[Fe(C2H7O7P2)(H2O)5]+ in water, octahedral, quintet, ligand bound by 1 phosphoryl O, protonated at alcohol O and phosphoryl O ×3; ligand, in any protonation state: 1-hydroxyethane-1,1-diphosphonate by B3LYP-D4/C-PCM with no outer waters → Fe–phosphoryl O bond length 2.034 Å, shortest Fe–O(water) distance 2.171 Å, maximum Fe–O(water) bond length 2.191 Å